{"formula": "Li4Ca3Si2N6", "sg": "C2/m", "case": "V_Li^×, supercell of 30 atoms", "xc": "DD-RSH-CAM", "calculated max. energy gap near EF [eV]": 4.116, "calculated ε(lowest unoccupied) − ε(highest occupied) [eV]": 0.000}
{"formula": "lithium metagallate", "sg": "I-42d", "case": "V_Li^×, supercell of 32 atoms", "xc": "r²SCAN", "calculated max. energy gap near EF [eV]": 3.453, "calculated ε(lowest unoccupied) − ε(highest occupied) [eV]": 0.000, "experimental value": "undoped LiGaO2 (Pna21): band gap = 5.2 eV"}
{"formula": "rutile germanium(IV) oxide", "xc": "HSE", "calculated max. energy gap near EF [eV]": 3.820, "calculated ε(lowest unoccupied) − ε(highest occupied) [eV]": 3.820, "experimental value": "band gap = 4.6 eV (rutile)"}
{"formula": "Hg2AsCl2", "sg": "C2/m", "case": "V_As^× (site 2 of 2), supercell of 40 atoms", "xc": "GGA-PBEsol", "remark": "doubtful", "calculated max. energy gap near EF [eV]": 0.933}
{"formula": "karrooite (magnesium dititanate)", "sg": "Cmcm", "xc": "HSE", "calculated max. energy gap near EF [eV]": 4.542, "calculated ε(lowest unoccupied) − ε(highest occupied) [eV]": 4.542, "experimental value": "band gap = 3.6 eV (298 K)"}
{"formula": "sulfur(VI) oxide", "sg": "P2_1/c", "case": "Te_S, 1/8 substitution", "xc": "HSE06+D3(BJ)", "calculated max. energy gap near EF [eV]": 4.689, "calculated ε(lowest unoccupied) − ε(highest occupied) [eV]": 4.689}
{"formula": "hafnium(IV) selenide", "case": "two-dimensional crystal", "xc": "HISS", "calculated max. energy gap near EF [eV]": 1.733, "calculated ε(lowest unoccupied) − ε(highest occupied) [eV]": 1.733}
{"formula": "Sc13Cu11B2O26", "sg": "P1", "case": "distant pair", "xc": "r²SCAN", "calculated max. energy gap near EF [eV]": 1.033, "calculated ε(lowest unoccupied) − ε(highest occupied) [eV]": 0.724}